| Formula | Case | Functional | Remark | Result |
|---|---|---|---|---|
| a free-standing (-111) film of 3 cation layers cut from monoclinic (P21/c) HfO2 | in-plane lattice relaxed, with areas as cut, bare | r2SCAN+rVV10 | not checked against measurements | mean interplanar spacing of cation planes 1 and 2 over both film surfaces, indexed from each surface inwards 3.183 Å |
| a free-standing (010) film of 2 cation layers cut from polar orthorhombic (Pca21) ZrO2 | polar axis c, bare | r2SCAN+rVV10 | not checked against measurements; the film left that phase as it relaxed, and what it became depends on the search | mean interplanar spacing of cation planes 1 and 2 over both film surfaces, indexed from each surface inwards 2.767 Å |
| free-standing (100)-oriented anatase TiO2 film (I41/amd, 7 cation layers thick) | clean surface | r2SCAN+rVV10 | not checked against measurements | mean interplanar spacing of cation planes 1 and 2 over both film surfaces, indexed from each surface inwards 1.655 Å; mean interplanar spacing of cation planes 2 and 3 over both film surfaces, indexed from each surface inwards 2.048 Å; mean interplanar spacing of cation planes 3 and 4 over both film surfaces, indexed from each surface inwards 1.849 Å |
| unsupported monoclinic θ-Al2O3(010) film (C2/m, 5 cation layers) | bare slab, Miller indices for a 11.8 × 2.9 × 5.6 Å cell | r2SCAN+rVV10 | not checked against measurements; it may have no barrier to the lower form; only metastable | interlayer spacing between cation layers 1 and 2 (numbered from the surface with the higher vacuum level) 1.604 Å; interlayer spacing between cation layers 2 and 3 (numbered from the surface with the higher vacuum level) 1.336 Å; interlayer spacing between cation layers 3 and 4 (numbered from the surface with the higher vacuum level) 1.658 Å; interlayer spacing between cation layers 4 and 5 (numbered from the surface with the higher vacuum level) 1.056 Å |
| freestanding rutile-type SnO2 (P42/mnm) nanosheet with (100) faces and a thickness of 6 cation layers | +2% equibiaxial strain, adsorbate-free | r2SCAN+rVV10 | not checked against measurements | mean interplanar spacing of cation planes 1 and 2 over both film surfaces, indexed from each surface inwards 2.353 Å; mean interplanar spacing of cation planes 2 and 3 over both film surfaces, indexed from each surface inwards 2.315 Å; mean interplanar spacing of cation planes 3 and 4 over both film surfaces, indexed from each surface inwards 2.317 Å |
| a free-standing (0001) film of 3 cation layers cut from wurtzite (P63mc) ZnO | 2×2 cell, with 2 × (OH⁻ added on the positive face and H⁺ added on the negative face) per 36 Å² cell | r2SCAN+rVV10 | not checked against measurements | interplanar spacing of cation planes 1 and 2, indexed from the surface the polarization points toward 2.621 Å; interplanar spacing of cation planes 2 and 3, indexed from the surface the polarization points toward 2.607 Å |
| unsupported (100) nanosheet comprising 6 cationic layers of orthorhombic Pca21-Hf0.5Zr0.5O2 | [001] polar axis, Hf and Zr on alternating atomic planes, H2O adsorbed on both surfaces at 2 per 26 Å² each | r2SCAN+rVV10 | not checked against measurements | interplanar spacing of cation planes 1 and 2, indexed from the surface the polarization points toward 2.647 Å; interplanar spacing of cation planes 2 and 3, indexed from the surface the polarization points toward 2.628 Å; interplanar spacing of cation planes 3 and 4, indexed from the surface the polarization points toward 2.626 Å; interplanar spacing of cation planes 4 and 5, indexed from the surface the polarization points toward 2.624 Å; interplanar spacing of cation planes 5 and 6, indexed from the surface the polarization points toward 2.632 Å |
| a free-standing (111) film of 5 cation layers cut from cubic (fluorite, Fm-3m) CeO2 | with 7 H2O taken up on each face per 51 Å² cell | r2SCAN+rVV10 | not checked against measurements | mean interplanar spacing of cation planes 1 and 2 over both film surfaces, indexed from each surface inwards 3.138 Å; mean interplanar spacing of cation planes 2 and 3 over both film surfaces, indexed from each surface inwards 3.135 Å |
| isolated slab of 6 cation layers cut parallel to the (001) plane of β-Ga2O3 (space group C2/m) | indexed on a 12.2 × 3.0 × 5.8 Å cell, 2×1 cell, with 1 × (3 O replaced by 2 N) on each face per 37 Å² cell | r2SCAN+rVV10 | not checked against measurements | mean interplanar spacing of cation planes 1 and 2 over both film surfaces, indexed from each surface inwards 2.651 Å; mean interplanar spacing of cation planes 2 and 3 over both film surfaces, indexed from each surface inwards 2.957 Å; mean interplanar spacing of cation planes 3 and 4 over both film surfaces, indexed from each surface inwards 2.732 Å |
| unsupported (0001) nanosheet of 2 cation layers taken from the wurtzite polymorph of GaN (P6_3mc) | (2×2) surface cell of 35 Å², F⁻ added to the positive face and H⁺ to the negative face, 3 of each | r2SCAN+rVV10 | not checked against measurements | interplanar spacing of cation planes 1 and 2, indexed from the surface the polarization points toward 2.587 Å |
| unsupported (0001) nanosheet of 6 cation layers taken from the wurtzite polymorph of AlN (P6_3mc) | (2×2) surface cell of 33 Å², Cl⁻ added to the positive face and H⁺ to the negative face, 3 of each | r2SCAN+rVV10 | not checked against measurements | interplanar spacing of cation planes 1 and 2, indexed from the surface the polarization points toward 2.516 Å; interplanar spacing of cation planes 2 and 3, indexed from the surface the polarization points toward 2.495 Å; interplanar spacing of cation planes 3 and 4, indexed from the surface the polarization points toward 2.496 Å; interplanar spacing of cation planes 4 and 5, indexed from the surface the polarization points toward 2.496 Å; interplanar spacing of cation planes 5 and 6, indexed from the surface the polarization points toward 2.500 Å |
| a free-standing (0001) film of 4 cation layers cut from hexagonal (P-3m1) La2O3 | indexed on a 3.9 × 3.9 × 6.1 Å cell, 2×2 cell, with 3 H2O taken up on each face per 53 Å² cell | r2SCAN+rVV10 | not checked against measurements; the film left that phase as it relaxed, and what it became depends on the search; the phase may yet survive in DFT | mean interplanar spacing of cation planes 1 and 2 over both film surfaces, indexed from each surface inwards 3.393 Å; mean interplanar spacing of cation planes 2 and 3 over both film surfaces, indexed from each surface inwards 3.138 Å |